First-principles data

rhombohedral ZnInGaO4 in R3m, Al interstitial, ordered model, charge +3; HSE06 (remark: its small supercell probably lowers the symmetry); smallest eigenvalue of the on-site force-constant matrix of Al 11.8 eV/Å²; intermediate principal on-site spring constant k_mid of aluminum 20.4 eV/Å²; maximum principal value of the onsite force-constant tensor Φii of the aluminum atom 32.7 eV/Å²